Calculations on gaseous PdF(acac) (name: (acetylacetonato)fluoropalladium) with ωB97X-D3(BJ) yield a Hirshfeld charge of the palladium atom of 0.70 e, a Hirshfeld charge of the fluorine atom of -0.46 e and a Hirshfeld partial charge on the acetylacetonate (acac) group of -0.24 e.